DFT results

Within r²SCAN, the Co1 Fe1 Rh2 (100) surface [I4̄m2, no. 119] (5.5 Å slab) (remark: doubtful: it includes the strain energy of another functional's geometry) is found to have an E_surf of 2.3 J m⁻².

Within LDA, the (11-20) surface of AlNbCN [P3m1] (4.8 Å film) (remark: doubtful: it includes the strain energy of another functional's geometry) is found to have an E_surf of 2.0 J m⁻².